Calculated properties

Ta$_{3}$Sn on ZrO$_{2}$ was studied in r2SCAN meta-GGA (remark: a learned potential made the glass; this method failed a lab check: effective work function on HfO₂), where its effective work function equals 4.188 eV.

VRh$_{3}$(111) deposited on PrBr$_{3}$(10$\bar{1}$0) was studied in r²SCAN+rVV10 (remark: this method failed a lab check: work of separation), where its work of separation equals 0.67 J/m².

the contact of (111)-oriented TiC to the (000$\bar{1}$) face of 4H-SiC was studied in r2SCAN meta-GGA (remark: the cell has a built-in field; an idealized interface; this method failed its lab check on Si and Ge), where its electron barrier equals 0.42 eV and its hole barrier equals 2.18 eV.

the In/SiGe(110) contact was studied in r²SCAN with HSE06 band edges, where its electron barrier equals 0.88 eV and its hole barrier equals 0.15 eV.

Within HSE06 with r²SCAN's spin-orbit shift, a vertical SnSe$_{2}$/SnS heterostructure of monolayers (remark: unreliable, as it has next to no gap) is found to have a calculated lower sheet's gap of 2.126 eV and a calculated upper sheet's gap of 1.452 eV.

Within r²SCAN+rVV10, VP(10$\bar{1}$0) deposited on ScAlN$_{2}$(100) [wurtzite (11-20)] is found to have a shortest distance across of 1.78 Å and an interface dipole of 0.67 eV.

Experimentally, PbTe (Fm-3m) has a band gap of 0.29 eV (cubic, 300 K). PbTe (Fm-3m) was studied in HSE06 hybrid DFT, where its calculated band gap with spin-orbit coupling equals 0.38 eV.

Within r2SCAN meta-GGA, crystalline Nb$_{3}$Mg on ZrO$_{2}$, with 2 O/nm² at the interface (remark: a learned potential made the glass) is found to have a work function of the parted electrode of 4.166 eV and a unrelaxed work of separation of 3.364 J/m².

Within r²SCAN+rVV10, Mg$_{2}$Si(111) deposited on ZnSe(110) is found to have a work of separation of 0.66 J/m², a shortest distance across of 2.52 Å and an interface dipole of -1.54 eV.

Within dielectric-dependent PBE0, the InGaAs$_{2}$–AlSmO$_{3}$ interface (remark: a learned potential made the glass; this method failed its lab check; 4f levels left out) is found to have a calculated insulator gap of 6.228 eV.

Within r²SCAN with hybrid band edges, the single-layer MoTe$_{2}$–Si$_{0.9}$Ga$_{0.1}$O$_{1.67}$N$_{0.19}$ interface (remark: a learned potential made the glass; this method failed its lab check) is found to have an electron barrier of 2.144 eV and a hole barrier of 4.65 eV.

Within r²SCAN+rVV10, Ir(111) deposited on GeSb$_{2}$Te$_{4}$(0001) is found to have a shortest distance across of 2.57 Å and an interface dipole of 1.10 eV.